Formula  Symmetry  Case  Method  Remark  Surface energy σ [J/m²]
cubic HgRb2AsBr6  #225  (331) facet  r2SCAN+rVV10  -  0.18
Zn4BeS5  I-4m2  (116) surface  r²SCAN  -  0.66
cubic SnH6S2Cl6  #198  (211) facet  r2SCAN+rVV10  perhaps lowered by a distortion  0.17
MgGa2SiN4  I-42m  (101) surface  r2SCAN+rVV10  -  2.81
orthorhombic CdEr4S2  #63  (011) facet  r²SCAN  -  1.13
Mg3Au2  I4/mmm  (107) surface  r²SCAN  -  0.90
tetragonal BiIn2Sb  #122  (001) facet  r2SCAN+rVV10  -  0.57
La3GaSe6  Cmc21  (021) surface  r2SCAN+rVV10  -  0.60
Ni2VAl  Fm-3m  (211) surface, no spin  r²SCAN  -  2.38
tetragonal LaBa4O5  #79  (100) facet  r²SCAN  -  0.52
cubic Os3Re  #221  (111) facet  r²SCAN  -  2.78
orthorhombic GaMg2AsN4  #31  (010) facet  r²SCAN  -  1.45
tetragonal copper cadmium germanium sulfide  #121  (001) facet  r²SCAN  -  0.38
rhombohedral AgY2Te  #166  (10-11) facet  r²SCAN  -  0.81
H-type La2Si2O7  P-1  (001) surface  r²SCAN  -  0.79
CaCu5-type Co5Y  -  (21-31) facet  r²SCAN  -  2.05